a parallel bilayer of CdI2-type CaCl2 on InSe in AbbA AbC stacking (anion positions in capital letters, lowest plane first, strained to remove the lattice mismatch) was studied in DFT (LDA) (remark: not checked against measurements), where its energy relative to AbbA BcA stacking equals 54.90 meV per unit cell, its interlayer spacing between the facing atomic planes equals 3.657 Å and its electrostatic potential step (vacuum above minus below) equals 71.1 mV.
Within HSE06-D3(BJ) on r²SCAN+rVV10 geometries, a parallel bilayer of CdBr2 on InSe in AbbA CaB stacking (sites lettered from the bottom, anions in capitals, strained to a common lattice) (remark: not checked against measurements; sensitive to the layer spacing, which this method didn't relax) is found to have an energy relative to AbbA BcA stacking of -2.16 meV per unit cell.